DFT results

formula  symmetry  case  method  remark  electron effective mass [m₀]
tetragonal TiCaO3  -  -  r²SCAN  doubtful  0.88
LaSO  Cmce  -  vdW-DF2  -  0.70
Mo2BiYN6  #15  -  LDA  -  0.68
PbHgMg4Se4Te2  #8  -  LDA  doubtful  0.21
Cs2KRbTe2Se4  Cm  -  LDA  -  0.60
AuCs5P2  #166  -  mBJ  -  0.48
Cu2MgSiSTe3  #8  -  HSE06  doubtful  0.20
TlLi2I2Cl  #121  -  HISS  -  0.47
SrBaCs2Te2F2  #99  -  HSE06  -  0.79
Zn3MgSe3Te  #160  -  r²SCAN  -  0.15
PoHgSe2  #12  sheet, 3-layer  rVV10  -  0.31
SrZnO2  Cmcm  -  r²SCAN  -  0.33